[DFT (LDA)] TaW(100) surface [Cmmm, orthorhombic], 9.6 Å thin film: surface energy = 3.9 J/m²
[DFT-PBEsol] wurtzite InN [P63mc], (11-20) surface, 5.3 Å film: surface energy = 1.5 J/m²